First-principles data

Zr12As13 (zirconium arsenide) in R-3m, No. 166 by DFT (r2SCAN) => average volume per atom 20.5 Å3/atom
SrTh2SnBiSb in P3m1 by r2SCAN+rVV10 => G 32 GPa, Young's modulus 82 GPa
Sr16Ti15PoO48 in P-1, No. 2 by hybrid DFT (HSE06) (remark: with spin-orbit coupling) => decomposition energy ΔEd (compound minus competing phases) 23 meV per atom
SiSe in Cmcm by vdW-DF-cx => magnetization M 0.00 μ_B/atom